{"formula": "the reaction RuOF* → RuO* + F* on Ru(0001) precovered with 23.6 B per nm²", "case": "1.02 nm² cell", "xc": "harmonic transition-state theory on r²SCAN+rVV10//rev-vdW-DF2", "remark": "the same calculation in rev-vdW-DF2 missed its lab check on clean surfaces' barriers; the surface itself rearranges; the layer rearranges into a lower form than its reference; the layer has a lower arrangement that the search missed; the search may have missed a lower arrangement of the layer; only an estimate, as no saddle converged", "lg(k_rev/s⁻¹) at 300 °C, site-normalised, unit coverages": 4.1}
{"formula": "BH* dissociation into B* and H* on F-covered Rh(111) (13.9 F atoms nm⁻²)", "case": "simulation cell of 1.01 nm² in the surface plane", "xc": "harmonic transition-state theory on optB88-vdW//rev-vdW-DF2", "remark": "the same calculation in rev-vdW-DF2 missed its lab check on clean surfaces' barriers; an adsorbed atom has sunk below the surface; only an estimate, as no saddle converged", "lg(k_rev/s⁻¹) at 300 °C, site-normalised, unit coverages": 8.9}
{"formula": "conversion of adsorbed RhF5 and adsorbed AlH3F into adsorbed RhHF5 and adsorbed AlH2F on Al/Rh-terminated RhAl(110)", "xc": "harmonic transition-state theory on rev-vdW-DF2", "remark": "this method missed its lab check on barriers; the surface itself rearranges; only an estimate, as no saddle converged; further bonds break past the saddle", "lg(k_rev/s⁻¹) at 300 °C, site-normalised, unit coverages": 12.1}
{"formula": "dissociation of adsorbed Al(CH3)3F into adsorbed Al(CH3)3 and F on Mo(321)", "xc": "harmonic transition-state theory on r²SCAN+rVV10//rev-vdW-DF2", "remark": "the same calculation in rev-vdW-DF2 missed its lab check on barriers; only an estimate, as no saddle converged", "lg(k_rev/s⁻¹) at 300 °C, site-normalised, unit coverages": 1.5}
{"formula": "CNH2* → CNH* + H* on the Si-terminated C54-TiSi2(111) surface", "xc": "harmonic transition-state theory on rev-vdW-DF2", "remark": "this method missed its lab check on barriers; the surface itself rearranges", "lg(k_rev/s⁻¹) at 300 °C, site-normalised, unit coverages": 5.1}
{"formula": "cleavage of hydrogen from surface-bound SiH2F, with SiHF and H both staying adsorbed, on tetragonal WSi2(112) terminated by silicon", "xc": "harmonic transition-state theory on optB88-vdW//rev-vdW-DF2", "remark": "the same calculation in rev-vdW-DF2 missed its lab check on barriers; the surface itself rearranges", "lg(k_rev/s⁻¹) at 300 °C, site-normalised, unit coverages": 5.0}
{"formula": "elementary step MoO2Br2* + SiI3* → MoO2Br* + SiBrI3* on Si-terminated tetragonal MoSi2(112)", "xc": "harmonic transition-state theory on optB88-vdW//rev-vdW-DF2", "remark": "the same calculation in rev-vdW-DF2 missed its lab check on barriers; the surface itself rearranges; further bonds break past the saddle", "lg(k_rev/s⁻¹) at 300 °C, site-normalised, unit coverages": 13.1}
{"formula": "elementary step SiCl3CH3(ad) → CH3(ad) + SiCl3(ad) on HfSi(210) terminated by Si atoms (axis order b < c < a)", "xc": "harmonic transition-state theory on RPBE//rev-vdW-DF2", "remark": "only an estimate, as no saddle converged", "lg(k_rev/s⁻¹) at 300 °C, site-normalised, unit coverages": -1.5, "log10 of the fraction of gas-phase collisions with the surface that lead to reaction at 300 °C": -19.0}
{"formula": "surface step TaCl5* + AlI2* → TaCl4* + AlClI2* on the aluminum-terminated (110) face of Al3Ta", "xc": "harmonic transition-state theory on RPBE//rev-vdW-DF2", "remark": "the program warned about an electronic state", "lg(k_rev/s⁻¹) at 300 °C, site-normalised, unit coverages": -1.0}
{"formula": "WO2Cl2_ads + SiH3_ads → WO2Cl_ads + SiH3Cl_ads over W(110)", "xc": "harmonic transition-state theory on optB88-vdW//rev-vdW-DF2", "remark": "the same calculation in rev-vdW-DF2 missed its lab check on barriers", "lg(k_rev/s⁻¹) at 300 °C, site-normalised, unit coverages": 4.5}
{"formula": "reaction TiCpCl3* → Ti(cyclo[CCHCHCHCH])Cl3* + H* on Si-terminated TiSi(210) (axes b < c < a)", "xc": "harmonic transition-state theory on optB88-vdW//rev-vdW-DF2", "remark": "the same calculation in rev-vdW-DF2 missed its lab check on barriers; a bond is so stretched that an adsorbate may be little more than its pieces; the barrier may be too low, as DFT didn't follow the whole path", "lg(k_rev/s⁻¹) at 300 °C, site-normalised, unit coverages": 1.8}
{"formula": "the reaction Al(CH3)3* + RuCl2(CO)3* → Al(CH3)3Cl* + RuCl(CO)3* on Al-terminated RuAl(100)", "xc": "harmonic transition-state theory on RPBE//rev-vdW-DF2", "remark": "an adsorbate has partly split; no saddle, as the path falls straight to the products", "lg(k_rev/s⁻¹) at 300 °C, site-normalised, unit coverages": 8.9}
{"formula": "splitting of adsorbed CO into C and O adatoms on Co/Si-terminated CoSi(100)", "xc": "harmonic transition-state theory on RPBE//rev-vdW-DF2", "remark": "the surface itself rearranges", "lg(k_rev/s⁻¹) at 300 °C, site-normalised, unit coverages": 4.7}
{"formula": "breakdown of Al(CH3)3Cl already adsorbed on Al/Sc-terminated Al3Sc(111) into Al(CH3)2Cl* and CH3*", "xc": "harmonic transition-state theory on r²SCAN+rVV10//rev-vdW-DF2", "remark": "the same calculation in rev-vdW-DF2 missed its lab check on barriers", "lg(k_rev/s⁻¹) at 300 °C, site-normalised, unit coverages": 2.7}
{"formula": "NH3(a) + F(a) → NH2(a) + HF(a) on NiSi2(111) (Si-terminated)", "xc": "harmonic transition-state theory on RPBE//rev-vdW-DF2", "remark": "a lower minimum than the products' lies just after the saddle; no saddle was found on the path", "lg(k_rev/s⁻¹) at 300 °C, site-normalised, unit coverages": 13.0}
{"formula": "reaction TaH3Cp2* → TaH3(Cp)* + (Cp)* on Si-terminated TaSi2(10-12)", "xc": "harmonic transition-state theory on rev-vdW-DF2", "remark": "this method missed its lab check on barriers; the surface itself rearranges; it probably has a faster way to split; DFT didn't follow the whole path", "lg(k_rev/s⁻¹) at 300 °C, site-normalised, unit coverages": -4.9}